Simulation summary

compound	symmetry	theory	mean electron effective mass [m_e]
orthorhombic Li₂GeSSe₂	Cmc2₁, orthorhombic	PBEsol	0.59
MgP2O6	C2/m	HISS+SOC	0.48
trigonal IrTeBr	P3m1, trigonal	HSE06+D3(BJ)	0.68
monoclinic strontium gallate (SrGa₂O₄)	P2₁, monoclinic	GAM	0.36